formula & space group & system & theory & remark & result \\
\hline
RuAl & Pm-3m & Ar trapped at a vacancy of Ru, Ar next to 8 Al and 6 Ru & RPBE on rescaled r²SCAN geometries & not checked against measurements; the small cell strains the interstitial, raising its energy & binding energy of interstitial argon to the vacancy excluding ZPE (positive for attraction) 5.73 eV; Ar–vacancy binding energy (relative to interstitial Ar, positive for attraction, with r2SCAN ZPE correction) 5.75 eV \\
AlNi & Pm-3m, No. 221 & V_Ni–Ar complex, Ar next to 8 Al and 6 Ni & PBEsol on rescaled r²SCAN geometries & not checked against measurements; the small cell strains the interstitial, raising its energy & binding energy of interstitial argon to the vacancy excluding ZPE (positive for attraction) 4.25 eV; Ar–vacancy binding energy (relative to interstitial Ar, positive for attraction, with r2SCAN ZPE correction) 4.26 eV \\
ScAl3 & Pm-3m, No. 221 & V_Al–Ar complex, Ar next to 4 Sc and 8 Al & r²SCAN & not checked against measurements; the small cell strains the interstitial, raising its energy & binding energy of interstitial argon to the vacancy excluding ZPE (positive for attraction) 3.69 eV; vacancy trapping energy of interstitial argon with zero-point correction (positive when trapping is favorable) 3.69 eV \\